Simulation summary

The (1 0 0) surface plane of tetragonal Mn1 Si1 Sr1 (space group P4/nmm) (7.9-Å-thick slab) was studied in r2SCAN meta-GGA, where its density of states within about 0.2 eV of the Fermi level equals 0.584 states/eV per atom, its spin polarisation near the Fermi level equals -5.77 % and its largest spin moment on one atom equals 2.937 μB.